r²SCAN predicts that interstitial O next to interstitial O in cubic Y2O3 (Ia-3) (charge -2) (remark: such values missed their lab check, which had only other elements) has an initial-state Y 3d core-level binding energy shift relative to the pristine crystal for an atom 0.8 Å from the defect center of -0.91 eV, an initial-state Y 3d core-level binding energy shift relative to the pristine crystal for an atom 3.4 Å from the defect center of -0.37 eV, an initial-state Y 3d core-level binding energy shift relative to the pristine crystal for an atom 3.5 Å from the defect center of -0.16 eV, an initial-state Y 3d core-level binding energy shift relative to the pristine crystal for an atom 3.7 Å from the defect center of -0.59 eV, an initial-state Y 3d core-level binding energy shift relative to the pristine crystal for an atom 3.8 Å from the defect center of -0.68 eV and an initial-state Y 3d core-level binding energy shift relative to the pristine crystal for an atom 4.1 Å from the defect center of -0.62 eV.